Simulation summary

AlCu$_2$CoSc$_4$ (space group R$\bar{3}$m, No. 166) by r²SCAN -> n(Al 3p) per atom summed over filled states 2.8, E$_F$-referenced center of mass of the occupied Al 3p partial DOS -2.20 eV
Pt$_3$PdHf$_2$ (space group P4mm, No. 99) by r²SCAN -> mean Hf Bader volume 12.1 Å^3, mean Pd Bader volume 17.8 Å^3, mean Pt Bader volume 20.2 Å^3